Computed values

WSeS (tungsten sulfide selenide), two-dimensional structure
functional: HSEsol
remark: doubtful
EA: 3.15 eV

B1 zinc(II) oxide, -1% biaxial strain in the (111) plane
functional: rigid-ion Morse (force field)
elastic strain energy: 2.310 meV/atom
mean in-plane stress σ$_∥$ (positive = tensile): -4.159 GPa

perovskite rubidium manganese trifluoride, +3% uniaxial strain along [110]
functional: PBE
largest on-site spin moment: 4.791 Bohr magnetons

MgLa2O4 in I4/mmm, +0.8% uniaxial strain along [110]
functional: PBE
remark: doubtful
direction-averaged hole mass m$_h$ (harmonic mean): 1.799 m0

hexagonal Ti$_2$SiPb in P-6m2
functional: rev-vdW-DF2
remark: doubtful: it includes the strain energy of another functional's geometry
formation enthalpy: -0.13 eV/atom

monoclinic YNbO$_4$ (yttrium orthoniobate) in P2/c, started as Pc
functional: WC
remark: doubtful: it includes the strain energy of another functional's geometry
formation enthalpy: -3.26 eV/atom

rock-salt boron nitride
functional: HSE06
computed electronic band gap: 2.29 eV
measured: BN (h-BN, P63/mmc): band gap 5.9 eV (approximate)

orthorhombic TaMoW$_2$ in Pmmm
functional: EAM (force field)
volume: 16.3 A^3/atom

Sc2GeSiO7 in Cm
functional: LDA
remark: doubtful: it includes the strain energy of another functional's geometry
formation enthalpy: -3.17 eV/atom

trigonal Sn$_2$Zn$_2$S$_3$Se in P3m1
functional: SevenNet-l3i5 (machine-learned potential)
remark: without LO-TO splitting
ω$_{max}$(Γ): 274 cm^-1

rhombohedral Sc$_3$AlN$_4$ in R-3m
functional: PBE
volume: 10.8 A^3/atom

tetragonal Na$_2$MgZnAs$_2$ in P-4m2, -2% biaxial strain in the (001) plane
functional: PBEsol
volume: 20.5 A^3/atom